Simulation summary

LAK with a full core hole on r2SCAN geometries predicts that an O atom (of a hydroxyl; neighbours In at 2.15 Å (which has 6 O), In at 2.25 Å (6 O), In at 2.51 Å (6 O); H at 0.991 Å; 0.99 Å from the defect) at interstitial H (charge +1; as a hydroxyl; nearest metals In at 2.5 Å, In at 2.7 Å, Ga at 2.7 Å, Ga at 2.9 Å and In at 3.1 Å) in amorphous InGaZnO4 (1 eV broadening, energy scale calibrated to ZnO's measured peak) (remark: such values missed their lab check; a learned potential made the glass) has an E_onset (O K-edge, σ = 0.25 Mb) of 533.59 eV, a center of gravity of the O K-edge absorption from 528 to 548 eV of 538.97 eV, an O K-edge XAS peak position (1st of 3 peaks) of 535.3 eV, an O K-edge absorption peak energy (2nd of 3 peaks) of 537.5 eV and an energy of the 3rd of 3 peaks in the O K-edge XAS spectrum of 539.3 eV.